## Ni3BeSi2 in P-3m1, no. 164
DFT (r2SCAN) results
magnetization M: 0.00 Bohr magnetons per atom

## CsZn2AlTe4 in Ima2
HSEsol results
magnetization M: 0.00 Bohr magnetons per atom

## Y3InS in Pnma, no. 62
r2SCAN+rVV10 results
remark: the magnetic order is undecided
magnetization M: 0.19 Bohr magnetons per atom

## Ra2ScZrO5F in P4mm, no. 99
hybrid DFT (HSE06) results
magnetization M: 0.00 Bohr magnetons per atom

## Ta2MoS6 in P63/mcm, no. 193
DFT (r2SCAN) results
magnetization M: 0.00 Bohr magnetons per atom

## Cu2BeHfTe4 in P-42m, no. 111
hybrid DFT (HSE06) results
magnetization M: 0.00 Bohr magnetons per atom

## Bi2MoO5Cl2 in C2/m, no. 12
r2SCAN+rVV10 results
magnetization M: 0.00 Bohr magnetons per atom

## Mn8Sn5 in Pnma, no. 62
DFT (r2SCAN) results
remark: the magnetic order is undecided
magnetization M: 0.01 Bohr magnetons per atom

## orthorhombic PdSe2
r2SCAN+rVV10 results
magnetization M: 0.00 Bohr magnetons per atom

## Mg3Ag5 in P-4m2, no. 115
DFT (r2SCAN) results
magnetization M: 0.00 Bohr magnetons per atom

## Mg3CrN4 in I-42m, no. 121
r2SCAN+rVV10 results
magnetization M: 0.00 Bohr magnetons per atom

## Tl2Sn2Te3 in R-3m, no. 166
r2SCAN+rVV10 results
magnetization M: 0.00 Bohr magnetons per atom

## Ti47BeGe48 in Pm, no. 6
DFT (r2SCAN) results
magnetization M: 0.00 Bohr magnetons per atom

## CsLa2Ir2Si7 in Cmcm
DFT (r2SCAN) results
magnetization M: 0.00 Bohr magnetons per atom

## NiMo2O7 in P21212, no. 18
r2SCAN+U results
magnetization M: 0.00 Bohr magnetons per atom

## TiTaW2C4 in R-3m, no. 166
DFT (PBEsol) results
magnetization M: 0.00 Bohr magnetons per atom

## Ta6NbPdS in P4/nmm, no. 129
rev-vdW-DF2 results
magnetization M: 0.00 Bohr magnetons per atom

## Hf3Ge2As4 in Pnma
r2SCAN+rVV10 results
magnetization M: 0.00 Bohr magnetons per atom

## LiSiB6 in Cmce
r2SCAN+rVV10 results
magnetization M: 0.00 Bohr magnetons per atom

## Cr3SnC6SbTe2 in P3m1, no. 156
DFT (r2SCAN) results
remark: the magnetic order is undecided
magnetization M: 0.23 Bohr magnetons per atom

## SrAcMgAsO6 in P4/nmm, no. 129
DFT (r2SCAN) results
magnetization M: 0.00 Bohr magnetons per atom

## Ni5CuB6 in Amm2, no. 38
DFT (r2SCAN) results
magnetization M: 0.00 Bohr magnetons per atom

## CsHf6Te2Se2 in P4mm, no. 99
r2SCAN+rVV10 results
magnetization M: 0.00 Bohr magnetons per atom

## Pd3Pt5Au4 in Pmmm, no. 47
DFT (r2SCAN) results
remark: the magnetic order is undecided
magnetization M: 0.09 Bohr magnetons per atom